Computed values

Within r²SCAN + SOC, electron transport in Tl2GeS3 [P-1] is found to have a Seebeck coefficient at 900 K and a carrier concentration of 1e+18 cm⁻³ of -695 μV/K, a Seebeck coefficient at 900 K and a carrier concentration of 1e+19 cm⁻³ of -497 μV/K, a Seebeck coefficient at 900 K and a carrier concentration of 1e+20 cm⁻³ of -303 μV/K and a Seebeck coefficient at 900 K and a carrier concentration of 1e+21 cm⁻³ of -123 μV/K.
Within HSE06 + SOC, valence-band holes in AlGaSb2 [I-42d] is found to have a Seebeck coefficient at 900 K and a carrier concentration of 1e+18 cm⁻³ of 569 μV/K, a Seebeck coefficient at 900 K and a carrier concentration of 1e+19 cm⁻³ of 374 μV/K, a Seebeck coefficient at 900 K and a carrier concentration of 1e+20 cm⁻³ of 193 μV/K and a Seebeck coefficient at 900 K and a carrier concentration of 1e+21 cm⁻³ of 78 μV/K.
Electron transport in davanite (TiK2Si6O15) was studied in HSE06 + SOC (remark: The electrons are so heavy that they may hop rather than move in bands, which the calculation assumes), where its Seebeck coefficient at 900 K and a carrier concentration of 1e+18 cm⁻³ equals -821 μV/K, its Seebeck coefficient at 900 K and a carrier concentration of 1e+19 cm⁻³ equals -623 μV/K, its Seebeck coefficient at 900 K and a carrier concentration of 1e+20 cm⁻³ equals -424 μV/K and its Seebeck coefficient at 900 K and a carrier concentration of 1e+21 cm⁻³ equals -224 μV/K.
Within HSE06 + SOC, valence-band holes in MgNa3HP2O8 [P-1] is found to have a Seebeck coefficient at 900 K and a carrier concentration of 1e+18 cm⁻³ of 818 μV/K, a Seebeck coefficient at 900 K and a carrier concentration of 1e+19 cm⁻³ of 619 μV/K, a Seebeck coefficient at 900 K and a carrier concentration of 1e+20 cm⁻³ of 421 μV/K and a Seebeck coefficient at 900 K and a carrier concentration of 1e+21 cm⁻³ of 225 μV/K.
Within r²SCAN + SOC, electron transport in B-type Y2O3 is found to have a Seebeck coefficient at 900 K and a carrier concentration of 1e+18 cm⁻³ of -691 μV/K, a Seebeck coefficient at 900 K and a carrier concentration of 1e+19 cm⁻³ of -493 μV/K, a Seebeck coefficient at 900 K and a carrier concentration of 1e+20 cm⁻³ of -299 μV/K and a Seebeck coefficient at 900 K and a carrier concentration of 1e+21 cm⁻³ of -131 μV/K.
Electrons in BaYCuSeS2 [Cmcm] was studied in HSE06 + SOC, where its Seebeck coefficient at 900 K and a carrier concentration of 1e+18 cm⁻³ equals -580 μV/K, its Seebeck coefficient at 900 K and a carrier concentration of 1e+19 cm⁻³ equals -383 μV/K, its Seebeck coefficient at 900 K and a carrier concentration of 1e+20 cm⁻³ equals -194 μV/K and its Seebeck coefficient at 900 K and a carrier concentration of 1e+21 cm⁻³ equals -59 μV/K.
Within HSE06 + SOC, valence-band holes in UPbBa2O6 [Fm-3m] is found to have a Seebeck coefficient at 900 K and a carrier concentration of 1e+18 cm⁻³ of 811 μV/K, a Seebeck coefficient at 900 K and a carrier concentration of 1e+19 cm⁻³ of 613 μV/K, a Seebeck coefficient at 900 K and a carrier concentration of 1e+20 cm⁻³ of 414 μV/K and a Seebeck coefficient at 900 K and a carrier concentration of 1e+21 cm⁻³ of 215 μV/K.
Within HSE06 + SOC, valence-band holes in Y4Te2SeS4 [C2/m] is found to have a Seebeck coefficient at 900 K and a carrier concentration of 1e+18 cm⁻³ of 733 μV/K, a Seebeck coefficient at 900 K and a carrier concentration of 1e+19 cm⁻³ of 535 μV/K, a Seebeck coefficient at 900 K and a carrier concentration of 1e+20 cm⁻³ of 337 μV/K and a Seebeck coefficient at 900 K and a carrier concentration of 1e+21 cm⁻³ of 139 μV/K.
Electron transport in Ti5Na4O12 [C2/m] was studied in r²SCAN + SOC (remark: The electrons are so heavy that they may hop rather than move in bands, which the calculation assumes), where its Seebeck coefficient at 900 K and a carrier concentration of 1e+18 cm⁻³ equals -844 μV/K, its Seebeck coefficient at 900 K and a carrier concentration of 1e+19 cm⁻³ equals -646 μV/K, its Seebeck coefficient at 900 K and a carrier concentration of 1e+20 cm⁻³ equals -447 μV/K and its Seebeck coefficient at 900 K and a carrier concentration of 1e+21 cm⁻³ equals -250 μV/K.
Within HSE06 + SOC, holes in CuBC4N4 [P-43m] (remark: The holes are so heavy that they may hop rather than move in bands, which the calculation assumes) is found to have a Seebeck coefficient at 900 K and a carrier concentration of 1e+18 cm⁻³ of 889 μV/K, a Seebeck coefficient at 900 K and a carrier concentration of 1e+19 cm⁻³ of 690 μV/K, a Seebeck coefficient at 900 K and a carrier concentration of 1e+20 cm⁻³ of 492 μV/K and a Seebeck coefficient at 900 K and a carrier concentration of 1e+21 cm⁻³ of 293 μV/K.
Electron transport in Bi2PrO4I [P4/mmm] was studied in r²SCAN + SOC, where its Seebeck coefficient at 900 K and a carrier concentration of 1e+18 cm⁻³ equals -482 μV/K, its Seebeck coefficient at 900 K and a carrier concentration of 1e+19 cm⁻³ equals -287 μV/K and its Seebeck coefficient at 900 K and a carrier concentration of 1e+20 cm⁻³ equals -116 μV/K.
Within r²SCAN + SOC, holes in half-Heusler VRuSb [F-43m] (remark: The undoped crystal's own electrons and holes change the coefficient by 10 μV/K or more up to 10¹⁹ per cm³ at 600 K and up to 10²⁰ at 900 K, and the second set's often at heavier doping and lower temperature too. Those values, of which some even have their sign reversed, hang on the gap, and on giving electrons and holes the same relaxation time. HSE06 gives these bands a gap of 1.05 eV) is found to have a Seebeck coefficient at 900 K and a carrier concentration of 1e+18 cm⁻³ of -21 μV/K, a Seebeck coefficient at 900 K and a carrier concentration of 1e+19 cm⁻³ of 38 μV/K, a Seebeck coefficient at 900 K and a carrier concentration of 1e+20 cm⁻³ of 322 μV/K and a Seebeck coefficient at 900 K and a carrier concentration of 1e+21 cm⁻³ of 228 μV/K.
Electron transport in hexagonal TiBaS3 [P63/mmc] was studied in HSE06 + SOC, where its Seebeck coefficient at 900 K and a carrier concentration of 1e+18 cm⁻³ equals -32 μV/K, its Seebeck coefficient at 900 K and a carrier concentration of 1e+19 cm⁻³ equals -78 μV/K and its Seebeck coefficient at 900 K and a carrier concentration of 1e+20 cm⁻³ equals -155 μV/K.
Within HSE06 + SOC, valence-band holes in Bi5LaO9 [Cm] is found to have a Seebeck coefficient at 900 K and a carrier concentration of 1e+18 cm⁻³ of 734 μV/K, a Seebeck coefficient at 900 K and a carrier concentration of 1e+19 cm⁻³ of 536 μV/K, a Seebeck coefficient at 900 K and a carrier concentration of 1e+20 cm⁻³ of 336 μV/K and a Seebeck coefficient at 900 K and a carrier concentration of 1e+21 cm⁻³ of 126 μV/K.
Electron transport in Bi2Ni4Zr3Sb2 [I-42m] was studied in HSE06 + SOC, where its Seebeck coefficient at 900 K and a carrier concentration of 1e+18 cm⁻³ equals -114 μV/K, its Seebeck coefficient at 900 K and a carrier concentration of 1e+19 cm⁻³ equals -370 μV/K, its Seebeck coefficient at 900 K and a carrier concentration of 1e+20 cm⁻³ equals -291 μV/K and its Seebeck coefficient at 900 K and a carrier concentration of 1e+21 cm⁻³ equals -128 μV/K.
Holes in Ca3BiSb [Pmmn] was studied in r²SCAN + SOC (remark: The undoped crystal's own electrons and holes change the coefficient by 10 μV/K or more up to 10¹⁸ per cm³ at 600 K and up to 10¹⁹ at 900 K, and the second set's often at heavier doping and lower temperature too. Those values hang on the gap, and on giving electrons and holes the same relaxation time. r2SCAN usually makes a gap too narrow. HSE06 gives these bands a gap of 0.82 eV), where its Seebeck coefficient at 900 K and a carrier concentration of 1e+18 cm⁻³ equals 113 μV/K, its Seebeck coefficient at 900 K and a carrier concentration of 1e+19 cm⁻³ equals 334 μV/K, its Seebeck coefficient at 900 K and a carrier concentration of 1e+20 cm⁻³ equals 188 μV/K and its Seebeck coefficient at 900 K and a carrier concentration of 1e+21 cm⁻³ equals 70 μV/K.